[PBE+D3(BJ)] SnCl4 (P2/c), +0.8% biaxial strain in the (001) plane: electron effective mass m* = 0.78 m_0
[GGA-PBE] Mg2ZnO3 (Immm), (001) biaxial strain, ε∥ = +4.5%, ε⊥ = 0: electron effective mass m* = 0.27 m_0
[GGA-PBE] LuGa3O6 (Cm): electron effective mass m* = 0.29 m_0
[PBEsol+U] CaSnTi2O6 (P4/mmm) (remark: doubtful): electron effective mass m* = 0.65 m_0
[DFT-LDA] Cu2GaAlTe4 (I-4): electron effective mass m* = 0.05 m_0
[GGA-PBE] α-quartz SiO2 (P3221), +2% uniaxial strain along [0001]: electron effective mass m* = 0.51 m_0 [experimental value: SiO2 (amorphous): electron mass 0.5 m_e (film, tunnelling effective mass, thermally grown thin oxide, Fowler-Nordheim tunnelling)]
[LAK] YAlO3 (Imma): electron effective mass m* = 0.81 m_0
[GFN1-xTB (tight binding)] W3MoS4Se4 (P3m1): electron effective mass m* = 0.98 m_0
[GGA-PBEsol] InGaAl2Se6 (R3), +2.25% shear strain between [0001] and [1-100] (remark: doubtful: the gap is so narrow that the bands may be inverted): electron effective mass m* = 0.05 m_0
[PBE+D3(BJ)] GaAl2B3N6 (Cm), +1.5% [010] uniaxial strain, lateral dimensions fixed: electron effective mass m* = 0.58 m_0
[DFT-LDA] YAlN2 (P-6m2): electron effective mass m* = 0.17 m_0
[r²SCAN+rVV10] Bi3SbSeTe5 (Cm) (remark: doubtful: the gap is so narrow that the bands may be inverted): electron effective mass m* = 0.12 m_0
[GGA-PBEsol] PbSi2N4 (Pm), at 10 GPa: electron effective mass m* = 0.33 m_0
[GGA-PBEsol] SnHfS4, freestanding sheet (remark: doubtful: the gap is so narrow that the bands may be inverted): electron effective mass m* = 0.33 m_0
[GGA-PBE] Sr2HfSnO6 (C2/m), at p = 4 GPa: electron effective mass m* = 0.40 m_0
[GGA-PBEsol] AlGaO3 (R-3), +3% (0001) biaxial strain: electron effective mass m* = 0.29 m_0
[DFT-LDA] Ba2BiTaO6 (R-3): electron effective mass m* = 0.46 m_0
[revPBE+D3(BJ)] In2GaAlSe6, sheet, +6% biaxial strain in its plane: electron effective mass m* = 0.36 m_0
[DFT-LDA] CrPS4 (C2/m), (001) biaxial strain, ε∥ = -2.25%, ε⊥ = 0 (remark: doubtful: the gap is so narrow that the bands may be inverted): electron effective mass m* = 1.50 m_0
[r²SCAN] HfGeSi4N8 (R3m), -1% (10-10) biaxial strain: electron effective mass m* = 0.37 m_0
[r²SCAN] Pb3SnTi2O9 (Pmm2): electron effective mass m* = 0.64 m_0
[rSCAN] Sr2AlNbO6 (P4/mmm), -3% biaxial strain in the (100) plane, other dimensions held (remark: doubtful): electron effective mass m* = 0.41 m_0
[mBJ] Ga2SeS (P63mc), +2% uniaxial strain along [1-100]: electron effective mass m* = 0.53 m_0
[GGA-PBEsol] cubic BaTiO3, +0.5% uniaxial strain parallel to [110]: electron effective mass m* = 0.56 m_0 [experimental value: BaTiO3 (P4mm): electron mass 6.5 m_e (n-type)]
[GGA-PBE] Li2PtF6 (P42/mnm) (remark: doubtful): electron effective mass m* = 2.27 m_0
[GGA-PBEsol] YSc2In2N5 (Cm): electron effective mass m* = 0.45 m_0
[GGA-PBE] Li6CdO4 (P42/nmc): electron effective mass m* = 0.53 m_0
[rVV10] InB2N3 (Fmm2): electron effective mass m* = 0.76 m_0
[GGA-PBE] willemite-II Si3N4 (I-43d), +3% uniaxial strain along [001], other dimensions held (remark: doubtful): electron effective mass m* = 0.68 m_0 [experimental value: Si3N4 (amorphous): electron mass 0.5 m_e (film, approximate value)]
[GGA-PBEsol] BaFe2TiO6 (R3), -1% uniaxial strain parallel to [0001] (remark: doubtful): electron effective mass m* = 5.17 m_0
[GFN1-xTB (tight binding)] ordered W0.5Mo0.5S2 (Pmma), at p = 3 GPa: electron effective mass m* = 1.07 m_0
[AM05] ZrSi5N8 (Pm), fixed GeSi5N8 cell (remark: doubtful): electron effective mass m* = 1.05 m_0